Computed values

## TiTa2Si2 in P4/mbm
r²SCAN results
resistivity from phonons at 300 K (in the basal plane): 29.54 μΩ cm
resistivity from phonons at 300 K (along c): 20.81 μΩ cm
electron-phonon coupling constant λ: 0.177
electrons' mean free path at 300 K: 13.03 nm